| Compound | Space group | Method | Bulk modulus [GPa] |
|---|---|---|---|
| orthorhombic TiTa2C2 | Immm | PET-OMAD-S (machine-learned potential) | 218 |